crystal	space group	case	method	remark	result	measured
Ca2CdI5Br	Cm	-	r2SCAN+D3(BJ)	doubtful	mean electron effective mass 0.72 m_e	-
Heusler MgNi2In	-	-	r²SCAN	-	density of states within about 0.2 eV of the Fermi level 0.589 states/eV per atom; mean Fermi velocity 5.760 10⁵ m/s; Drude plasma energy (mean over directions) 6.636 eV; resistivity times mean free path, ρλ (mean over directions) 7.565 10⁻¹⁶ Ω m²	-
orthorhombic platinum silicide	Pnma, No. 62	-	r²SCAN	without LO-TO splitting	highest zone-center phonon frequency 411 cm-1	-
Ir7Rh	Fm-3m	-	WC	-	density of states within about 0.2 eV of the Fermi level 0.977 states/eV per atom	-
SrCaTi2F10	C2, No. 5	-	HSE	-	volume 15.8 Å³/atom	-
scheelite-type YVO4	I41/a	-3% biaxial strain in the (100) plane	HSE06+BSE	-	binding energy of the lowest direct exciton 0.853 eV; energy of the lowest bright exciton 3.680 eV; refractive index at 589 nm with excitons 2.305	unstrained YVO4 (tetragonal, I41/amd): refractive index = 2.1 (single crystal, average index)
Li2PtSn	F-43m, No. 216	-	r²SCAN	-	lowest optical phonon at the zone centre (negative if imaginary) 132.9 cm⁻¹; electron-phonon coupling constant λ 0.432; electrons' mean free path at 300 K 10.78 nm	-
Be2Cd2S3Se	P3m1, No. 156	-	r²SCAN	-	hole mass (harmonic mean over directions) 0.518 m_e	-
Ca4TaNbN6	C2, No. 5	-	r²SCAN	-	lattice constant a 10.33 Å; lattice constant b 6.730 Å; lattice constant c 5.933 Å; density 4.673 g/cm³; mean distance to the nearest neighbour 2.102 Å; β of the conventional cell 116.8 °	-
Pb6S5Se	C2/m, No. 12	-	SevenNet-l3i5 (machine-learned potential)	-	formation energy -0.55 eV/atom	-
SrAuAs	P-6m2	-	GGA-PBEsol	-	formation energy -0.91 eV/atom	-
Ca2AlBiO6	R3	-	r2SCAN+D3(BJ)-ATM	-	mean electronic relative permittivity 3.980; long-wavelength refractive index (mean over directions) 1.995; birefringence (extraordinary less ordinary index) -0.152	-